DFT results

NbGe5 (#14); r²SCAN; computed band gap: 0.00 eV